We ran DFT (PBEsol) on HfO2 (P42/nmc, tetragonal) (remark: doubtful: it includes the strain energy of another functional's geometry) and found that its structural energy difference relative to the Pca21 form is 24.16 meV atom⁻¹.